crystal, space group, theory, "energy of mixing ΔE_mix (reference states: Mg₃ZnSe₄ and Mg₃ZnS₄, both in space group Cm) [meV per atom]"
monoclinic Mg₃ZnSe₂S₂, Cm, PET-OMAD-S (machine-learned potential), 8.433